Simulation summary

HSE06 ΔSCF on r²SCAN+rVV10 geometries predicts that an N atom (in F2N; bonded to 2 F, and to C of the surface) of reacted NF3 (split into CH3F2N (with CH3 from the slab, with no bond to the surface) and F (on Si)) on silylated SiO2 (α-cristobalite, (101) face) with 2.4 –OSi(CH₃)₃ and 2.4 residual OH per nm² (adsorption density 0.61 nm⁻²) (remark: not checked against measurements; one of several forms of this termination; other products may be lower; less sure, as electrons probably drifted into a level that the hole pulls down) has a ΔEB(N 1s) relative to N bound to 3 F in NF3(g) of -5.39 eV. rev-vdW-DF2 predicts that CH3O adsorbed on Co(0001) (surface cell area 0.85 nm²) (remark: not checked against measurements; a forced packing, past saturation) has an adsorbate formation energy, averaged over all adsorbates at 11.8/nm², with respect to CH4(g), H2O(g) and H2(g) of 1.26 eV. r²SCAN+rVV10 predicts that cerium-doped Hf0.5Zr0.5O2, monoclinic P21/c polymorph, 6.25% cation-site doping (in-plane cell vectors of the polar phase's (111) plane scaled by -1% biaxial strain, own orientation of lowest energy, one special quasi-random Hf15Zr15Ce2O64 cell) (remark: not checked against measurements; the monoclinic phase is strongly distorted) has an εr^S (static, mean) of 28.0, a strain-clamped static permittivity along the film normal, long axis at ~55° and twofold axis at ~55° to the normal, normal within its acute angle of 25.2, a one third of the trace of the optical dielectric tensor of 4.86, a minimum principal static dielectric constant (clamped, constant strain) of 17.3, an intermediate principal clamped static permittivity ε^S of 24.7 and a highest principal component of the static clamped-strain permittivity of 42.0. DD-PBE0 + transition-state theory with r²SCAN prefactors predicts that H interstitial in amorphous In-Ga-Zn-O (In:Ga:Zn = 1:3:2) (simulation cell of 168 atoms, sample ID 6) (remark: a learned potential made the glass; the activation energy is too high, to judge by measurements) has an activation energy of the defect's diffusivity at charge +1, 100 to 400 °C of 1.18 eV and a log10 of the frequency factor D0 for diffusion in cm²/s, charge +1, 100–400 °C of -0.5.